First-principles data

Li<sub>5</sub>CuS<sub>3</sub> [Imm2], Ni<sub>Cu</sub>
functional: r²SCAN, against HSE06's band edges
defect donor level below the conduction band edge: 2.44 eV
acceptor ionisation energy (E<sub>A</sub> − E<sub>V</sub>): 2.54 eV
energy separation between the deepest defect level and the nearest band edge: 1.02 eV
acceptor PL peak energy: 2.05 eV
classical barrier for nonradiative carrier capture: 2.71 eV

Mg<sub>2</sub>Ta<sub>2</sub>Mo<sub>3</sub>N<sub>8</sub> [Cmcm]
functional: r²SCAN
incompressibility: 279 GPa

Li<sub>4</sub>CdZnIn<sub>4</sub>Se<sub>4</sub>S<sub>6</sub> [P2<sub>1</sub>/m]
functional: r²SCAN+rVV10
ΔH<sub>f</sub>: -1.00 eV/atom

NaCa2Mg8Rh4 [I4/mmm], (211) surface
functional: r²SCAN
E<sub>surf</sub>: 0.92 J/m²

zirconium germanate (ZrGeO<sub>4</sub>) [I4<sub>1</sub>/a]
functional: G0W0@r²SCAN (with r²SCAN's spin-orbit coupling added)
smallest direct bandgap in single-shot GW (G₀W₀) with spin–orbit effects: 6.48 eV
calculated minimum direct gap minus fundamental gap from G0W0 with spin-orbit coupling: 0.16 eV

LiCrF<sub>6</sub> [Pna2<sub>1</sub>]
functional: r²SCAN+U+rVV10
remark: the magnetic order is undecided
maximum local magnetic moment: 0.87 μB
magnetic polarization J: 0.12 T
energy of the lowest non-ferromagnetic order relative to the ferromagnetic state: 0.0 meV per magnetic atom

Ni2Ge2Se3S [Fmm2]
functional: r²SCAN
total magnetic moment per atom: 0.00 μB/atom

ZnAlPSe [Pmn21]
functional: HSE
calculated band gap: 2.84 eV

BaZnSbF [P4/nmm]
functional: r²SCAN+rVV10
ΔH<sub>f</sub>: -2.03 eV/atom

NaBiTeS [R3m]
functional: HSE06 with spin-orbit coupling
calculated band gap: 1.07 eV

Ti14Sn4TaMoO40 [P-1]
functional: r²SCAN
maximum local magnetic moment: 1.40 μB
magnetic polarization J: 0.00 T
energy of the lowest non-ferromagnetic order relative to the ferromagnetic state: -7 meV per magnetic atom

Cs<sub>2</sub>WO<sub>3</sub> [Immm]
functional: r²SCAN+rVV10
atomic volume: 21.7 Å^3/atom

Be<sub>2</sub>GeO<sub>4</sub> [R-3]
functional: HSE
calculated E<sub>g</sub>^dir: 6.22 eV
calculated band gap in the presence of spin-orbit coupling: 6.22 eV

CoNi<sub>12</sub>Ga<sub>2</sub>Sb(211) surface [I4/mmm]
functional: r²SCAN
E<sub>surf</sub>: 2.01 J/m²

MgTiGe3O9 [R-3], neutral oxygen monovacancy, oxygen-rich environment
functional: r²SCAN
formation energy E<sub>f</sub>: 4.66 eV

Ba4Sr4Y4Al3SiO17N2F [Cm]
functional: HSE
calculated E<sub>g</sub>^dir: 3.90 eV
calculated band gap in the presence of spin-orbit coupling: 3.86 eV

Pt<sub>3</sub>Sn(10-11) surface [P6<sub>3</sub>/mmc]
functional: r²SCAN
work function: 4.87 eV

NiCu2Al3 [R3m]
functional: r²SCAN
incompressibility: 131 GPa

Na<sub>2</sub>(BH<sub>4</sub>)Cl [P4/nbm]
functional: HSE
calculated band gap: 7.31 eV

Ba<sub>2</sub>P [R-3m]
functional: r²SCAN+rVV10
atomic volume: 48.3 Å^3/atom

Li<sub>7</sub>Ta<sub>11</sub>N<sub>16</sub>(001) surface [P2/m], slab: large
functional: r²SCAN
H adsorption energy (r2SCAN): 0.14 eV

HfV<sub>2</sub>Ga<sub>4</sub>(112) surface [I4/mmm]
functional: r²SCAN
E<sub>surf</sub>: 1.76 J/m²

germanium monoselenide (GeSe) [P2<sub>1</sub>3]
functional: r²SCAN+rVV10
theoretical density: 5.34 g/cc
E<sub>coh</sub>: 3.56 eV/atom
experimental value: GeSe (Pnma): density 5.6 g/cm³, cohesive energy 642 kJ/mol (heats of formation)

ZnAlSbSe [R3m]
functional: HSE06+D3
calculated E<sub>g</sub>^dir: 1.02 eV
calculated band gap in the presence of spin-orbit coupling: 0.80 eV
theoretical density: 4.82 g/cc
formation energy with respect to competing phases: 30 meV per atom